First-principles data

Calculations on the reaction Hf(NMe2)4 → Hf(NMe2)3* + NMe2* (Hf(NMe2)4 = tetrakis(dimethylamido)hafnium) at a full inhibitor layer of pyridine (bound by pyridine → pyridine*; 2.5 per nm²) on clean ruthenium (0001) surface (1.57 nm² periodic slab, gas held at 10 Pa) with transition-state theory on rev-vdW-DF2//r²SCAN+rVV10 (remark: not checked against measurements; from a constrained structure, not a true saddle; with estimated vibrations) yield a log10 of the first-order rate constant for reaction of the adsorbed species, in s⁻¹, at 250 °C of -12.9.

Calculations on the reaction Si-H* + HfCl4 → Si-HfCl3* + HCl on (0001) face of beta-Si$_{3}$N$_{4}$ carrying 6.0 silicon-hydrogen bonds and 6.0 NH groups per square nanometre (1.50 nm² periodic slab, gas held at 10 Pa) with transition-state theory on optB88-vdW//r²SCAN+rVV10 (remark: r2SCAN+rVV10 missed its lab check on sticking probabilities; with estimated vibrations) yield a log10 of the first-order rate constant for reaction of the adsorbed species, in s⁻¹, at 250 °C of -10.7.

Calculations on the reaction O-H* + HfCl4 → O-HfCl3* + HCl at a full inhibitor layer of (dimethylamino)trimethylsilane (bound by SiMe3(NMe2) + H* → SiC3H9* + C2H7N; 3.0 per nm²) on hydroxylated monoclinic ZrO2(-111), with 4.5 bridging OH per nm² (1.33 nm² cell, gas at 10 Pa) with transition-state theory on rev-vdW-DF2//r²SCAN+rVV10 (remark: not checked against measurements; a higher saddle may lie on the way; from a constrained structure, not a true saddle; the true top may be higher; with estimated vibrations) yield a log10 of the first-order rate constant for reaction of the adsorbed species, in s⁻¹, at 250 °C of -1.2.

Calculations on the reaction O-H* + Hf(OtBu)4 → O-Hf(OtBu)3* + tBuOH (Hf(OtBu)4 = tetrakis(tert-butoxo)hafnium) at a full inhibitor layer of butylphosphonic acid (bound by BuPO3H2 + OH* → PC4H10O3* + H2O; 3.4 per nm²) on amorphous SiO2 with 4.1 OH per nm² (1.45 nm² cell, gas at 10 Pa) with transition-state theory on rev-vdW-DF2//r²SCAN+rVV10 (remark: not checked against measurements; crowded by its periodic images; from a constrained structure, not a true saddle; one patch of a glass that a learned potential made; other bonds change too; the slab has a lower form; with estimated vibrations) yield a log10 of the first-order rate constant for reaction of the adsorbed species, in s⁻¹, at 250 °C of -61.8.

With transition-state theory on optB88-vdW//r²SCAN+rVV10, we obtain for the reaction MoOCl4 → MoOCl4* (between the inhibitors) at a full inhibitor layer of butanethiol (bound by BuSH → C4H9S* + ½ H2; 5.9 per nm²) on clean molybdenum (110) surface (1.54 nm² periodic slab, gas held at 10 Pa) (remark: not checked against measurements; each molecule is taken to wait as the bound ion; from a constrained structure, not a true saddle; the adsorbed precursor is ionized, so this holds only at about one per cell; the inhibitors move aside, over an unknown barrier; the top may be a constrained point on the way into the layer; with estimated vibrations) a log10 of the first-order rate constant for reaction of the adsorbed species, in s⁻¹, at 400 °C of -6.0.

With transition-state theory on optB88-vdW//r²SCAN+rVV10, we obtain for the reaction O-H* + HfCpCl3 → O-Hf(C5H5)Cl2* + HCl (HfCpCl3 = trichloro(cyclopentadienyl)hafnium) on non-crystalline HfO$_{2}$ with 6.7 surface OH groups per square nanometer (1.19 nm² periodic slab, gas held at 10 Pa) (remark: r2SCAN+rVV10 missed its lab check on sticking probabilities; from a constrained structure, not a true saddle; one patch of a glass that a learned potential made; with estimated vibrations) a log10 of the first-order rate constant for reaction of the adsorbed species, in s⁻¹, at 250 °C of 3.5.

Calculations on the reaction [C4H7O]* + Mo(CO)6 → [C4H7O]Mo(CO)5* + CO at a full inhibitor layer of butanal (bound by butanal → C4H7O* + ½ H2; 4.0 per nm²) on clean tungsten (110) surface (1.48 nm² periodic slab, gas held at 10 Pa) with transition-state theory on rev-vdW-DF2//r²SCAN+rVV10 (remark: not checked against measurements; from a constrained structure, not a true saddle; with estimated vibrations) yield a log10 of the first-order rate constant for reaction of the adsorbed species, in s⁻¹, at 250 °C of -8.5.

Calculations on the reaction RuO4 → RuO4* (between the inhibitors) at a full inhibitor layer of benzotriazole (bound by benzotriazole → C6H4N3* + ½ H2; 5.0 per nm²) on clean (100) surface of TiN (1.78 nm² periodic slab, gas held at 10 Pa) with transition-state theory on optB88-vdW//r²SCAN+rVV10 (remark: not checked against measurements; from a constrained structure, not a true saddle; the adsorbed precursor is ionized, so this holds only at about one per cell; the top may be a constrained point on the way into the layer; with estimated vibrations) yield a log10 of the first-order rate constant for reaction of the adsorbed species, in s⁻¹, at 250 °C of -19.1.

With transition-state theory on HSE06-D3(BJ)//r²SCAN+rVV10, we obtain for the reaction OH* + aniline → NHPh* + H2O on amorphous WO3 with 4.1 OH per nm² (a model of tungsten's native oxide) (1.46 nm² cell, gas at 10 Pa) (remark: r2SCAN+rVV10 missed its lab check on sticking probabilities; an upper limit; from a constrained structure, not a true saddle; one patch of a glass that a learned potential made; with estimated vibrations) a log10 of the first-order rate constant for reaction of the adsorbed species, in s⁻¹, at 250 °C of -3.7.

Calculations on the reaction Hf(NEtMe)4 → Hf(NEtMe)3* + NEtMe* (Hf(NEtMe)4 = tetrakis(ethylmethylamido)hafnium) at a full inhibitor layer of 3-hexyne (bound by hexyne → C6H9* + ½ H2; 2.7 per nm²), less one molecule per cell, on clean copper (111) surface (1.48 nm² periodic slab, gas held at 10 Pa) with transition-state theory on optB88-vdW//r²SCAN+rVV10 (remark: not checked against measurements; the inhibitors move aside, over an unknown barrier; with estimated vibrations) yield a log10 of the first-order rate constant for reaction of the adsorbed species, in s⁻¹, at 250 °C of -9.7.

Calculations on the reaction Mo(CO)6 → Mo(CO)5* + CO at a full inhibitor layer of 2,2,6,6-tetramethyl-3,5-heptanedione (enol) (bound by Hthd + OH* → C11H19O2* + H2O; 1.8 per nm²) on non-crystalline Al$_{2}$O$_{3}$ with 7.2 surface OH groups per square nanometer (1.11 nm² periodic slab, gas held at 10 Pa) with transition-state theory on rev-vdW-DF2//r²SCAN+rVV10 (remark: not checked against measurements; a structure isn't fully relaxed; from a constrained structure, not a true saddle; one patch of a glass that a learned potential made; the slab has a lower form; with estimated vibrations) yield a log10 of the first-order rate constant for reaction of the adsorbed species, in s⁻¹, at 250 °C of -36.2.

With transition-state theory on rev-vdW-DF2//r²SCAN+rVV10, we obtain for the reaction MoO2Cl2 → MoO2Cl* + Cl* at a full inhibitor layer of ethanol (bound by EtOH → C2H5O* + ½ H2; 4.2 per nm²) on clean platinum (111) surface (1.67 nm² periodic slab, gas held at 10 Pa) (remark: not checked against measurements; from a constrained structure, not a true saddle; the inhibitors move aside, over an unknown barrier; the reference layer relaxed to a lower form; the top may be a constrained point on the way into the layer; with estimated vibrations) a log10 of the first-order rate constant for reaction of the adsorbed species, in s⁻¹, at 400 °C of 8.0.